Relaxed structures from a DFT study of these cases:
- a 2-atom Mg cluster on bare MgO(100)
- a single Mg adatom on bare MgO(100)
- a 3-atom Mg cluster on bare MgO(100)
- a 4-atom Mg cluster on bare MgO(100)
- a 5-atom Mg cluster on bare MgO(100)
- a 6-atom Mg cluster on bare MgO(100)

They can include metastable forms and reference structures, such as a clean host or a free molecule. Learned potentials proposed many of the starting structures, and made any amorphous part.

A slab (Mg51O48), relaxed in r2SCAN+rVV10 with the first 32 atoms held:
99
Lattice="11.8655 0 0 0 11.8655 0 0 0 22.7" pbc="T T F"
O 1.465 1.476 2
O 4.431 1.476 2
O 7.398 1.476 2
O 10.364 1.476 2
Mg 2.948 2.96 2.04
Mg 5.915 2.96 2.04
Mg 8.881 2.96 2.04
Mg 11.847 2.96 2.04
O 1.465 4.443 2
O 4.431 4.443 2
O 7.398 4.443 2
O 10.364 4.443 2
Mg 2.948 5.926 2.04
Mg 5.915 5.926 2.04
Mg 8.881 5.926 2.04
Mg 11.847 5.926 2.04
O 1.465 7.409 2
O 4.431 7.409 2
O 7.398 7.409 2
O 10.364 7.409 2
Mg 2.948 8.892 2.04
Mg 5.915 8.892 2.04
Mg 8.881 8.892 2.04
Mg 11.847 8.892 2.04
O 1.465 10.376 2
O 4.431 10.376 2
O 7.398 10.376 2
O 10.364 10.376 2
Mg 2.948 11.859 2.04
Mg 5.915 11.859 2.04
Mg 8.881 11.859 2.04
Mg 11.847 11.859 2.04
O 2.938 0.002 4.131
O 8.89 0.002 4.131
O 11.848 0.016 4.148
Mg 1.47 1.477 4.117
Mg 4.435 1.475 4.121
Mg 7.394 1.475 4.121
Mg 10.359 1.477 4.121
O 2.938 2.952 4.131
O 5.915 2.963 4.113
O 8.891 2.953 4.13
Mg 1.468 4.451 4.123
Mg 4.437 4.45 4.116
Mg 7.392 4.45 4.116
Mg 10.361 4.451 4.123
O 2.951 5.926 4.114
O 5.915 5.929 4.114
O 8.878 5.926 4.114
O 11.847 5.924 4.115
Mg 1.466 7.41 4.119
Mg 4.432 7.41 4.118
Mg 7.397 7.41 4.118
Mg 10.363 7.41 4.119
O 2.952 8.891 4.114
O 5.915 8.89 4.114
O 8.877 8.891 4.114
O 11.847 8.893 4.113
Mg 1.47 10.366 4.12
Mg 4.436 10.369 4.118
Mg 7.394 10.369 4.119
Mg 10.358 10.366 4.118
O 5.915 11.855 4.114
O 11.847 2.939 4.158
O 4.437 1.477 6.216
O 7.393 1.477 6.218
Mg 2.999 3.002 6.206
Mg 5.915 2.96 6.206
Mg 8.831 3.001 6.206
Mg 11.847 3.045 6.246
O 1.476 4.457 6.214
O 4.442 4.453 6.224
O 7.388 4.452 6.226
O 10.353 4.457 6.217
Mg 2.951 5.937 6.205
Mg 5.915 5.932 6.203
Mg 8.878 5.937 6.205
Mg 11.847 5.944 6.208
O 1.466 7.409 6.229
O 4.432 7.409 6.233
O 7.397 7.409 6.233
O 10.363 7.408 6.229
Mg 2.949 8.884 6.209
Mg 5.915 8.888 6.204
Mg 8.879 8.883 6.21
Mg 11.847 8.877 6.217
O 1.474 10.363 6.202
O 4.441 10.366 6.225
O 7.388 10.366 6.226
O 10.355 10.363 6.196
Mg 2.995 11.816 6.22
Mg 8.835 11.815 6.22
Mg 11.847 11.777 6.213
Mg 5.915 11.858 6.208
O 1.481 1.472 6.404
O 10.347 1.474 6.404
Mg 1.522 1.529 8.509
Mg 10.322 1.512 8.514
Mg 11.862 10.833 9.496

A slab (Mg51O48), relaxed in r2SCAN+rVV10 with the first 32 atoms held:
99
Lattice="11.8655 0 0 0 11.8655 0 0 0 22.7" pbc="T T F"
O 1.465 1.476 2
O 4.431 1.476 2
O 7.398 1.476 2
O 10.364 1.476 2
Mg 2.948 2.96 2.04
Mg 5.915 2.96 2.04
Mg 8.881 2.96 2.04
Mg 11.847 2.96 2.04
O 1.465 4.443 2
O 4.431 4.443 2
O 7.398 4.443 2
O 10.364 4.443 2
Mg 2.948 5.926 2.04
Mg 5.915 5.926 2.04
Mg 8.881 5.926 2.04
Mg 11.847 5.926 2.04
O 1.465 7.409 2
O 4.431 7.409 2
O 7.398 7.409 2
O 10.364 7.409 2
Mg 2.948 8.892 2.04
Mg 5.915 8.892 2.04
Mg 8.881 8.892 2.04
Mg 11.847 8.892 2.04
O 1.465 10.376 2
O 4.431 10.376 2
O 7.398 10.376 2
O 10.364 10.376 2
Mg 2.948 11.859 2.04
Mg 5.915 11.859 2.04
Mg 8.881 11.859 2.04
Mg 11.847 11.859 2.04
O 5.925 0.002 4.132
O 8.881 0.017 4.149
O 11.838 0.002 4.131
Mg 1.469 1.475 4.121
Mg 4.428 1.475 4.121
Mg 7.393 1.477 4.123
Mg 10.368 1.477 4.119
O 2.948 2.963 4.113
O 5.925 2.953 4.13
O 11.837 2.952 4.13
Mg 1.47 4.45 4.116
Mg 4.426 4.45 4.116
Mg 7.394 4.451 4.123
Mg 10.367 4.45 4.124
O 2.948 5.929 4.114
O 5.912 5.926 4.114
O 8.881 5.923 4.115
O 11.85 5.925 4.114
Mg 1.466 7.41 4.119
Mg 4.431 7.41 4.119
Mg 7.397 7.411 4.12
Mg 10.365 7.41 4.119
O 2.948 8.89 4.114
O 5.911 8.891 4.114
O 8.881 8.893 4.113
O 11.851 8.891 4.113
Mg 1.47 10.369 4.119
Mg 4.428 10.37 4.119
Mg 7.393 10.366 4.119
Mg 10.37 10.365 4.119
O 2.948 11.856 4.114
O 8.881 2.938 4.158
O 1.469 1.477 6.217
O 4.426 1.477 6.215
Mg 0.032 3.001 6.205
Mg 2.948 2.96 6.206
Mg 5.864 3.001 6.207
Mg 8.879 3.043 6.246
O 1.475 4.453 6.225
O 4.421 4.453 6.224
O 7.387 4.457 6.216
O 10.375 4.455 6.219
Mg 2.948 5.932 6.203
Mg 5.912 5.937 6.206
Mg 8.88 5.944 6.209
Mg 11.85 5.937 6.206
O 1.465 7.409 6.233
O 4.431 7.409 6.233
O 7.396 7.408 6.228
O 10.365 7.407 6.228
Mg 2.948 8.888 6.205
Mg 5.913 8.884 6.21
Mg 8.882 8.877 6.219
Mg 11.848 8.883 6.21
O 1.475 10.366 6.226
O 4.422 10.366 6.225
O 7.39 10.364 6.201
O 10.374 10.363 6.198
Mg 0.029 11.816 6.219
Mg 5.869 11.817 6.223
Mg 8.882 11.778 6.213
Mg 2.949 11.858 6.208
O 7.382 1.474 6.403
O 10.38 1.472 6.406
Mg 7.339 1.526 8.52
Mg 10.408 1.515 8.514
Mg 8.843 10.837 9.491

A slab (Mg51O48), relaxed in r2SCAN+rVV10 with the first 32 atoms held:
99
Lattice="11.8655 0 0 0 11.8655 0 0 0 22.7" pbc="T T F"
O 1.465 1.476 2
O 4.431 1.476 2
O 7.398 1.476 2
O 10.364 1.476 2
Mg 2.948 2.96 2.04
Mg 5.915 2.96 2.04
Mg 8.881 2.96 2.04
Mg 11.847 2.96 2.04
O 1.465 4.443 2
O 4.431 4.443 2
O 7.398 4.443 2
O 10.364 4.443 2
Mg 2.948 5.926 2.04
Mg 5.915 5.926 2.04
Mg 8.881 5.926 2.04
Mg 11.847 5.926 2.04
O 1.465 7.409 2
O 4.431 7.409 2
O 7.398 7.409 2
O 10.364 7.409 2
Mg 2.948 8.892 2.04
Mg 5.915 8.892 2.04
Mg 8.881 8.892 2.04
Mg 11.847 8.892 2.04
O 1.465 10.376 2
O 4.431 10.376 2
O 7.398 10.376 2
O 10.364 10.376 2
Mg 2.948 11.859 2.04
Mg 5.915 11.859 2.04
Mg 8.881 11.859 2.04
Mg 11.847 11.859 2.04
Mg 1.466 1.479 4.12
Mg 4.435 1.479 4.117
Mg 7.396 1.479 4.118
Mg 10.358 1.483 4.116
O 2.953 2.955 4.11
O 5.917 2.958 4.112
O 8.878 2.963 4.113
O 11.844 2.96 4.111
Mg 1.469 4.435 4.118
Mg 4.438 4.436 4.114
Mg 7.395 4.439 4.117
Mg 10.362 4.439 4.125
O 2.945 5.929 4.122
O 5.919 5.921 4.11
O 8.892 5.935 4.13
O 11.843 5.944 4.148
Mg 1.474 7.4 4.137
Mg 4.439 7.405 4.118
Mg 7.395 7.409 4.121
Mg 10.358 7.404 4.116
O 2.93 8.897 4.148
O 5.914 8.895 4.111
O 8.891 8.884 4.127
Mg 1.47 10.382 4.116
Mg 4.435 10.378 4.124
Mg 7.391 10.382 4.116
Mg 10.353 10.386 4.119
O 2.94 11.848 4.13
O 11.856 11.849 4.127
O 5.911 11.862 4.113
O 8.876 11.863 4.11
O 11.855 8.884 4.155
Mg 2.979 0.034 6.218
Mg 8.87 0.004 6.206
Mg 11.805 0.046 6.217
O 1.464 1.478 6.213
O 4.438 1.482 6.227
O 7.396 1.478 6.231
O 10.353 1.49 6.221
Mg 2.951 2.956 6.205
Mg 5.916 2.958 6.203
Mg 8.877 2.957 6.205
Mg 11.849 2.953 6.208
O 1.476 4.421 6.2
O 4.445 4.429 6.217
O 7.392 4.437 6.228
O 10.356 4.436 6.221
Mg 11.861 5.846 6.245
Mg 2.996 5.878 6.21
Mg 5.918 5.923 6.206
Mg 8.841 5.895 6.218
O 4.453 7.398 6.2
O 7.396 7.41 6.214
Mg 3.028 8.879 6.245
Mg 5.92 8.891 6.208
Mg 8.828 8.934 6.217
Mg 11.815 8.925 6.203
O 4.438 10.384 6.221
O 7.384 10.387 6.221
O 10.348 10.392 6.187
Mg 5.918 11.863 6.205
O 1.48 7.394 6.316
O 10.35 7.414 6.391
O 1.46 10.39 6.391
Mg 10.459 7.551 8.52
Mg 1.323 10.281 8.52
Mg 1.582 7.293 8.55

A slab (Mg51O48), relaxed in PBEsol with the first 32 atoms held:
99
Lattice="11.8655 0 0 0 11.8655 0 0 0 22.7" pbc="T T F"
O 1.465 1.476 2
O 4.431 1.476 2
O 7.398 1.476 2
O 10.364 1.476 2
Mg 2.948 2.96 2.04
Mg 5.915 2.96 2.04
Mg 8.881 2.96 2.04
Mg 11.847 2.96 2.04
O 1.465 4.443 2
O 4.431 4.443 2
O 7.398 4.443 2
O 10.364 4.443 2
Mg 2.948 5.926 2.04
Mg 5.915 5.926 2.04
Mg 8.881 5.926 2.04
Mg 11.847 5.926 2.04
O 1.465 7.409 2
O 4.431 7.409 2
O 7.398 7.409 2
O 10.364 7.409 2
Mg 2.948 8.892 2.04
Mg 5.915 8.892 2.04
Mg 8.881 8.892 2.04
Mg 11.847 8.892 2.04
O 1.465 10.376 2
O 4.431 10.376 2
O 7.398 10.376 2
O 10.364 10.376 2
Mg 2.948 11.859 2.04
Mg 5.915 11.859 2.04
Mg 8.881 11.859 2.04
Mg 11.847 11.859 2.04
Mg 1.466 1.479 4.136
Mg 4.434 1.478 4.132
Mg 7.395 1.479 4.13
Mg 10.359 1.482 4.129
O 2.952 2.954 4.125
O 5.917 2.957 4.125
O 8.879 2.963 4.127
O 11.845 2.959 4.126
Mg 1.468 4.437 4.135
Mg 4.438 4.437 4.13
Mg 7.397 4.44 4.132
Mg 10.363 4.44 4.14
O 2.947 5.927 4.135
O 5.92 5.922 4.125
O 8.891 5.935 4.146
Mg 1.474 7.4 4.148
Mg 4.437 7.406 4.135
Mg 7.396 7.409 4.136
Mg 10.358 7.404 4.127
O 5.915 8.895 4.126
O 8.89 8.883 4.138
Mg 1.471 10.381 4.127
Mg 4.434 10.377 4.14
Mg 7.392 10.381 4.129
Mg 10.353 10.386 4.129
O 2.939 11.848 4.146
O 11.856 11.85 4.139
O 5.911 11.861 4.127
O 8.876 11.864 4.121
O 11.841 5.944 4.161
O 2.931 8.898 4.161
O 11.854 8.886 4.162
Mg 2.974 0.024 6.246
Mg 8.87 0.004 6.226
Mg 11.806 0.039 6.24
Mg 2.952 2.955 6.232
Mg 5.917 2.957 6.227
Mg 8.877 2.957 6.229
Mg 11.848 2.954 6.233
O 1.475 4.419 6.234
O 4.447 4.428 6.247
Mg 2.996 5.878 6.241
Mg 5.919 5.923 6.232
Mg 8.85 5.9 6.246
O 4.455 7.399 6.233
Mg 5.92 8.892 6.233
Mg 8.835 8.934 6.241
Mg 11.816 8.924 6.215
O 10.345 10.394 6.208
Mg 5.917 11.862 6.229
O 1.463 1.475 6.253
O 4.436 1.479 6.261
O 7.396 1.478 6.26
O 10.353 1.488 6.253
O 7.395 4.438 6.261
O 10.357 4.436 6.254
Mg 11.861 5.853 6.28
O 1.476 7.398 6.332
O 7.399 7.411 6.253
Mg 3.021 8.878 6.28
O 4.439 10.383 6.254
O 7.386 10.387 6.253
O 10.35 7.419 6.422
O 1.456 10.39 6.422
Mg 1.671 7.204 8.629
Mg 10.541 7.639 8.583
Mg 1.236 10.199 8.583

A slab (Mg51O48), relaxed in rev-vdW-DF2 with the first 32 atoms held:
99
Lattice="11.8655 0 0 0 11.8655 0 0 0 22.7" pbc="T T F"
O 1.465 1.476 2
O 4.431 1.476 2
O 7.398 1.476 2
O 10.364 1.476 2
Mg 2.948 2.96 2.04
Mg 5.915 2.96 2.04
Mg 8.881 2.96 2.04
Mg 11.847 2.96 2.04
O 1.465 4.443 2
O 4.431 4.443 2
O 7.398 4.443 2
O 10.364 4.443 2
Mg 2.948 5.926 2.04
Mg 5.915 5.926 2.04
Mg 8.881 5.926 2.04
Mg 11.847 5.926 2.04
O 1.465 7.409 2
O 4.431 7.409 2
O 7.398 7.409 2
O 10.364 7.409 2
Mg 2.948 8.892 2.04
Mg 5.915 8.892 2.04
Mg 8.881 8.892 2.04
Mg 11.847 8.892 2.04
O 1.465 10.376 2
O 4.431 10.376 2
O 7.398 10.376 2
O 10.364 10.376 2
Mg 2.948 11.859 2.04
Mg 5.915 11.859 2.04
Mg 8.881 11.859 2.04
Mg 11.847 11.859 2.04
Mg 4.434 1.478 4.148
Mg 7.396 1.478 4.147
Mg 10.36 1.482 4.146
O 2.952 2.955 4.142
O 5.917 2.957 4.143
O 8.879 2.963 4.144
O 11.845 2.959 4.143
Mg 4.436 4.438 4.147
Mg 7.396 4.44 4.149
O 5.92 5.922 4.141
Mg 10.359 7.405 4.138
O 5.915 8.895 4.142
Mg 1.47 10.381 4.137
Mg 7.393 10.38 4.146
O 5.911 11.861 4.144
O 8.877 11.863 4.14
Mg 1.466 1.48 4.152
Mg 1.468 4.438 4.153
Mg 10.363 4.44 4.157
O 2.946 5.928 4.151
O 8.891 5.935 4.162
O 11.841 5.944 4.174
Mg 1.474 7.401 4.162
Mg 4.436 7.406 4.152
Mg 7.394 7.408 4.153
O 2.93 8.899 4.174
O 8.891 8.883 4.156
O 11.854 8.886 4.179
Mg 4.434 10.377 4.156
Mg 10.355 10.385 4.151
O 2.939 11.848 4.162
O 11.856 11.849 4.156
O 10.351 10.389 6.247
Mg 2.971 0.022 6.278
Mg 8.872 0.002 6.264
Mg 11.812 0.033 6.274
O 1.464 1.476 6.281
O 4.436 1.479 6.291
O 7.396 1.478 6.291
O 10.355 1.486 6.283
Mg 2.951 2.957 6.268
Mg 5.916 2.958 6.264
Mg 8.878 2.958 6.266
Mg 11.848 2.956 6.268
O 1.473 4.424 6.265
O 4.443 4.431 6.278
O 7.395 4.438 6.291
O 10.359 4.438 6.284
Mg 2.988 5.886 6.278
Mg 5.917 5.923 6.268
Mg 8.852 5.903 6.278
Mg 11.861 5.867 6.304
O 4.45 7.401 6.265
O 7.398 7.411 6.281
Mg 3.007 8.879 6.304
Mg 5.918 8.891 6.268
Mg 8.841 8.928 6.274
Mg 11.823 8.916 6.253
O 4.436 10.38 6.284
O 7.389 10.385 6.283
Mg 5.916 11.862 6.266
O 1.474 7.4 6.357
O 10.353 7.416 6.457
O 1.458 10.386 6.458
Mg 10.491 7.609 8.694
Mg 1.265 10.248 8.694
Mg 1.698 7.176 8.78

A slab (Mg52O48, net moment 2 μB), relaxed in r2SCAN+rVV10 with the first 32 atoms held:
100
Lattice="11.8655 0 0 0 11.8655 0 0 0 22.7" pbc="T T F"
O 1.465 1.476 2
O 4.431 1.476 2
O 7.398 1.476 2
O 10.364 1.476 2
Mg 2.948 2.96 2.04
Mg 5.915 2.96 2.04
Mg 8.881 2.96 2.04
Mg 11.847 2.96 2.04
O 1.465 4.443 2
O 4.431 4.443 2
O 7.398 4.443 2
O 10.364 4.443 2
Mg 2.948 5.926 2.04
Mg 5.915 5.926 2.04
Mg 8.881 5.926 2.04
Mg 11.847 5.926 2.04
O 1.465 7.409 2
O 4.431 7.409 2
O 7.398 7.409 2
O 10.364 7.409 2
Mg 2.948 8.892 2.04
Mg 5.915 8.892 2.04
Mg 8.881 8.892 2.04
Mg 11.847 8.892 2.04
O 1.465 10.376 2
O 4.431 10.376 2
O 7.398 10.376 2
O 10.364 10.376 2
Mg 2.948 11.859 2.04
Mg 5.915 11.859 2.04
Mg 8.881 11.859 2.04
Mg 11.847 11.859 2.04
O 8.884 -0.001 4.106
Mg 1.464 1.482 4.117
Mg 4.434 1.483 4.115
Mg 7.404 1.483 4.108
Mg 10.358 1.482 4.108
O 2.948 2.96 4.107
O 5.921 2.963 4.105
O 8.881 2.96 4.107
O 11.841 2.956 4.105
Mg 1.462 4.436 4.115
Mg 4.432 4.437 4.117
Mg 7.403 4.437 4.109
Mg 10.358 4.436 4.108
O 2.951 5.943 4.146
O 5.909 5.932 4.121
O 8.878 5.92 4.106
O 11.849 5.928 4.117
Mg 1.455 7.4 4.134
Mg 4.438 7.402 4.131
Mg 7.403 7.408 4.117
Mg 10.357 7.406 4.115
O 5.897 8.889 4.146
O 8.881 8.892 4.107
O 11.864 8.895 4.146
Mg 1.458 10.382 4.131
Mg 4.441 10.385 4.133
Mg 7.404 10.379 4.115
Mg 10.358 10.376 4.117
O 2.945 11.842 4.146
O 5.913 11.857 4.117
O 11.853 11.853 4.121
O 2.948 8.892 4.175
Mg 5.964 0.043 6.192
Mg 11.806 0.034 6.184
O 1.451 1.488 6.21
O 4.446 1.5 6.194
O 7.411 1.49 6.212
O 10.358 1.483 6.22
Mg 2.948 2.96 6.205
Mg 5.918 2.96 6.197
Mg 8.881 2.96 6.195
Mg 11.843 2.959 6.197
O 1.451 4.42 6.194
O 4.445 4.431 6.21
O 7.404 4.436 6.22
O 10.351 4.429 6.212
Mg 5.956 5.885 6.184
Mg 8.881 5.922 6.197
Mg 11.798 5.877 6.192
O 7.409 7.395 6.21
O 10.341 7.395 6.194
Mg 2.948 8.892 6.219
Mg 8.881 8.892 6.205
O 7.421 10.39 6.194
O 10.353 10.39 6.21
Mg 8.881 11.863 6.197
Mg 2.957 0.087 6.26
Mg 2.939 5.832 6.261
O 1.441 7.385 6.311
Mg 6.008 8.902 6.261
Mg 11.754 8.883 6.261
O 4.456 10.4 6.311
O 4.455 7.386 6.359
O 1.442 10.399 6.36
Mg 1.383 7.327 8.491
Mg 4.305 7.536 8.484
Mg 1.591 10.249 8.483
Mg 4.513 10.457 8.49

A slab (Mg52O48), relaxed in r2SCAN+rVV10 with the first 32 atoms held:
100
Lattice="11.8655 0 0 0 11.8655 0 0 0 22.7" pbc="T T F"
O 1.465 1.476 2
O 4.431 1.476 2
O 7.398 1.476 2
O 10.364 1.476 2
Mg 2.948 2.96 2.04
Mg 5.915 2.96 2.04
Mg 8.881 2.96 2.04
Mg 11.847 2.96 2.04
O 1.465 4.443 2
O 4.431 4.443 2
O 7.398 4.443 2
O 10.364 4.443 2
Mg 2.948 5.926 2.04
Mg 5.915 5.926 2.04
Mg 8.881 5.926 2.04
Mg 11.847 5.926 2.04
O 1.465 7.409 2
O 4.431 7.409 2
O 7.398 7.409 2
O 10.364 7.409 2
Mg 2.948 8.892 2.04
Mg 5.915 8.892 2.04
Mg 8.881 8.892 2.04
Mg 11.847 8.892 2.04
O 1.465 10.376 2
O 4.431 10.376 2
O 7.398 10.376 2
O 10.364 10.376 2
Mg 2.948 11.859 2.04
Mg 5.915 11.859 2.04
Mg 8.881 11.859 2.04
Mg 11.847 11.859 2.04
Mg 1.468 1.478 4.123
Mg 4.438 1.478 4.12
Mg 7.396 1.478 4.116
Mg 10.356 1.479 4.119
O 2.94 2.953 4.125
O 5.918 2.964 4.108
O 8.881 2.963 4.11
O 11.853 2.952 4.122
Mg 1.466 4.447 4.117
Mg 4.439 4.447 4.114
Mg 7.397 4.444 4.115
Mg 10.356 4.449 4.112
O 2.95 5.926 4.11
O 5.918 5.926 4.111
O 8.879 5.926 4.11
O 11.845 5.926 4.111
Mg 1.466 7.405 4.117
Mg 4.439 7.405 4.114
Mg 7.397 7.408 4.116
Mg 10.356 7.403 4.112
O 2.94 8.899 4.125
O 5.917 8.888 4.108
O 8.881 8.889 4.11
O 11.853 8.9 4.122
Mg 1.468 10.374 4.125
Mg 4.438 10.375 4.12
Mg 7.397 10.374 4.116
Mg 10.356 10.373 4.119
O 5.916 11.859 4.108
O 8.883 11.859 4.111
O 0.002 11.859 4.156
O 2.925 11.859 4.162
O 4.454 1.494 6.19
O 7.4 1.477 6.225
O 10.348 1.489 6.209
Mg 2.995 3.006 6.2
Mg 5.925 2.962 6.2
Mg 8.87 2.962 6.199
Mg 11.803 3.01 6.187
O 7.399 4.444 6.228
O 1.464 4.45 6.217
O 4.441 4.455 6.219
O 10.354 4.454 6.22
Mg 2.95 5.926 6.201
Mg 5.919 5.926 6.198
Mg 8.875 5.926 6.197
Mg 11.847 5.926 6.2
O 1.464 7.402 6.217
O 4.441 7.397 6.219
O 7.399 7.408 6.227
O 10.354 7.398 6.22
Mg 2.995 8.846 6.2
Mg 11.803 8.841 6.186
Mg 5.925 8.892 6.199
Mg 8.87 8.889 6.199
O 4.454 10.358 6.19
O 7.4 10.375 6.225
O 10.348 10.363 6.209
Mg 5.93 11.859 6.204
Mg 8.864 11.858 6.202
Mg 11.761 11.858 6.238
Mg 3.047 11.859 6.281
O 1.452 1.523 6.39
O 1.452 10.329 6.389
Mg 1.453 1.483 8.482
Mg 1.452 10.368 8.482
Mg 3.626 11.856 9.927
Mg 1.004 11.858 11.171

A slab (Mg52O48, net moment 2 μB), relaxed in r2SCAN+rVV10 with the first 32 atoms held:
100
Lattice="11.8655 0 0 0 11.8655 0 0 0 22.7" pbc="T T F"
O 1.465 1.476 2
O 4.431 1.476 2
O 7.398 1.476 2
O 10.364 1.476 2
Mg 2.948 2.96 2.04
Mg 5.915 2.96 2.04
Mg 8.881 2.96 2.04
Mg 11.847 2.96 2.04
O 1.465 4.443 2
O 4.431 4.443 2
O 7.398 4.443 2
O 10.364 4.443 2
Mg 2.948 5.926 2.04
Mg 5.915 5.926 2.04
Mg 8.881 5.926 2.04
Mg 11.847 5.926 2.04
O 1.465 7.409 2
O 4.431 7.409 2
O 7.398 7.409 2
O 10.364 7.409 2
Mg 2.948 8.892 2.04
Mg 5.915 8.892 2.04
Mg 8.881 8.892 2.04
Mg 11.847 8.892 2.04
O 1.465 10.376 2
O 4.431 10.376 2
O 7.398 10.376 2
O 10.364 10.376 2
Mg 2.948 11.859 2.04
Mg 5.915 11.859 2.04
Mg 8.881 11.859 2.04
Mg 11.847 11.859 2.04
Mg 1.457 1.468 4.116
Mg 4.439 1.469 4.115
Mg 7.403 1.471 4.114
Mg 10.359 1.471 4.114
O 2.948 2.978 4.14
O 5.909 2.965 4.124
O 8.881 2.954 4.106
O 11.853 2.965 4.124
Mg 1.457 4.435 4.131
Mg 4.439 4.435 4.131
Mg 7.406 4.435 4.116
Mg 10.356 4.435 4.116
O 0 5.926 4.14
O 5.896 5.926 4.14
O 8.881 5.926 4.103
Mg 1.457 7.417 4.131
Mg 4.439 7.417 4.131
Mg 7.406 7.417 4.116
Mg 10.356 7.417 4.116
O 2.948 8.874 4.14
O 5.909 8.887 4.124
O 8.881 8.898 4.106
O 11.853 8.887 4.124
Mg 1.457 10.383 4.116
Mg 4.439 10.383 4.116
Mg 7.403 10.381 4.115
Mg 10.359 10.381 4.115
O 2.948 11.859 4.103
O 5.92 11.859 4.106
O 8.881 11.859 4.106
O 11.842 11.859 4.106
O 2.948 5.926 4.18
O 1.458 1.46 6.2
O 4.438 1.46 6.2
O 7.409 1.466 6.216
O 10.353 1.466 6.216
Mg 2.948 2.867 6.214
Mg 5.962 2.913 6.224
Mg 11.8 2.913 6.225
Mg 8.881 2.954 6.205
O 7.414 4.436 6.2
O 10.347 4.436 6.2
Mg 6.007 5.926 6.214
Mg 8.881 5.926 6.201
Mg 11.754 5.926 6.214
O 7.415 7.416 6.2
O 10.347 7.416 6.2
Mg 5.962 8.94 6.224
Mg 8.881 8.897 6.205
Mg 11.8 8.939 6.224
Mg 2.948 8.985 6.214
O 1.458 10.392 6.2
O 4.438 10.392 6.2
O 7.409 10.386 6.216
O 10.353 10.386 6.216
Mg 2.948 11.859 6.201
Mg 5.92 11.859 6.205
Mg 8.881 11.859 6.201
Mg 11.842 11.859 6.205
O 1.446 4.424 6.337
O 4.45 4.424 6.337
Mg 2.948 5.926 6.251
O 1.446 7.428 6.337
O 4.45 7.428 6.337
Mg 1.429 4.407 8.503
Mg 4.465 4.41 8.502
Mg 1.432 7.442 8.502
Mg 4.467 7.445 8.503

A slab (Mg52O48), relaxed in r2SCAN+rVV10 with the first 32 atoms held:
100
Lattice="11.8655 0 0 0 11.8655 0 0 0 22.7" pbc="T T F"
O 1.465 1.476 2
O 4.431 1.476 2
O 7.398 1.476 2
O 10.364 1.476 2
Mg 2.948 2.96 2.04
Mg 5.915 2.96 2.04
Mg 8.881 2.96 2.04
Mg 11.847 2.96 2.04
O 1.465 4.443 2
O 4.431 4.443 2
O 7.398 4.443 2
O 10.364 4.443 2
Mg 2.948 5.926 2.04
Mg 5.915 5.926 2.04
Mg 8.881 5.926 2.04
Mg 11.847 5.926 2.04
O 1.465 7.409 2
O 4.431 7.409 2
O 7.398 7.409 2
O 10.364 7.409 2
Mg 2.948 8.892 2.04
Mg 5.915 8.892 2.04
Mg 8.881 8.892 2.04
Mg 11.847 8.892 2.04
O 1.465 10.376 2
O 4.431 10.376 2
O 7.398 10.376 2
O 10.364 10.376 2
Mg 2.948 11.859 2.04
Mg 5.915 11.859 2.04
Mg 8.881 11.859 2.04
Mg 11.847 11.859 2.04
Mg 1.465 1.482 4.118
Mg 4.435 1.482 4.117
Mg 7.404 1.482 4.111
Mg 10.358 1.482 4.11
O 2.948 2.96 4.107
O 5.92 2.963 4.106
O 8.881 2.96 4.105
O 11.842 2.956 4.106
Mg 1.461 4.437 4.117
Mg 4.431 4.437 4.118
Mg 7.404 4.437 4.111
Mg 10.358 4.437 4.111
O 2.951 5.944 4.145
O 5.908 5.933 4.121
O 8.877 5.921 4.106
O 11.85 5.928 4.122
Mg 1.454 7.398 4.135
Mg 4.438 7.402 4.127
Mg 7.403 7.409 4.118
Mg 10.358 7.406 4.118
O -0.001 8.895 4.145
O 5.897 8.89 4.145
O 8.881 8.892 4.107
Mg 1.458 10.383 4.127
Mg 4.442 10.387 4.135
Mg 7.404 10.379 4.117
Mg 10.358 10.376 4.118
O 2.946 11.841 4.145
O 5.912 11.856 4.122
O 8.885 11.864 4.106
O 11.854 11.852 4.121
O 2.948 8.892 4.172
Mg 5.965 0.043 6.208
Mg 11.805 0.036 6.184
O 1.451 1.486 6.212
O 4.442 1.499 6.196
O 7.412 1.491 6.212
O 10.358 1.483 6.223
Mg 2.948 2.96 6.206
Mg 5.919 2.959 6.202
Mg 8.881 2.96 6.197
Mg 11.843 2.96 6.202
O 1.454 4.42 6.196
O 4.445 4.433 6.212
O 7.404 4.437 6.223
O 10.35 4.428 6.212
Mg 5.957 5.884 6.184
Mg 8.882 5.922 6.202
Mg 11.797 5.876 6.208
O 7.408 7.395 6.213
O 10.341 7.399 6.196
Mg 2.948 8.892 6.209
Mg 8.881 8.892 6.207
O 7.42 10.386 6.196
O 10.354 10.389 6.213
Mg 8.88 11.863 6.202
Mg 2.957 0.083 6.259
Mg 2.939 5.836 6.259
O 1.446 7.391 6.313
Mg 6.005 8.902 6.259
Mg 11.757 8.883 6.26
O 4.45 10.394 6.313
O 4.452 7.389 6.353
O 1.444 10.396 6.354
Mg 1.361 7.305 8.508
Mg 4.324 7.516 8.478
Mg 1.572 10.269 8.478
Mg 4.536 10.48 8.508
